Calculated properties

Formula; Case; Theory; Remark; Mean Born effective charge of Zn [e]; Mean Born effective charge of Hf [e]; Mean Born effective charge of Zr [e]; Mean Born effective charge of O [e]
Zn-doped, O-deficient tetragonal Hf₀.₅Zr₀.₅O₂ (P42/nmc) with Zn on 3.12% of cation sites and compensating vacancies on 1.56% of O sites; coherent with the (111) plane of the polar phase at +2% biaxial strain, in its own most stable orientation, one SQS supercell (Zr₁₆Hf₁₅ZnO₆₃); r2SCAN+rVV10; the tetragonal cell is distorted, and is tetragonal only on average; 2.32; 5.21; 5.32; -2.63